Computed values

Compound, System, Theory, Remark, "Hf 4f7/2 binding energy (referenced to the vacuum level of the adsorbate-free surface, calibrated to one measured line) [eV]"
hydroxylated (-111) surface of monoclinic HfO2 with 2.3 terminal and 2.3 bridging OH groups per nm², "surface Hf atom (bonded to 6 O, and to O of the adsorbate; 1.8 Å below the adsorbate-free surface's top heavy atom; one of 2 alike) beside reacted HCOOH (split into CHO2 (on Hf) and H (on O)), coverage = 0.76/nm2", PBEsol ΔSCF on r2SCAN+rVV10 geometries, "its lab check passed, but had no case like this; its calibration, in a metal, may not carry over; other products may be lower; less sure for a transition metal in a compound", 21.12